First-principles data

[optPBE-vdW] Ir (iridium) (P63/mmc), (0001) face, 6.6 Å thick layer (remark: doubtful: it includes the strain energy of another functional's geometry): γ_surf = 2.41 J/m^2
[Hartree-Fock] LiScC2O6 (R-3): theoretical largest energy gap near the Fermi level = 16.11 eV, theoretical E_LUMO − E_HOMO = 16.11 eV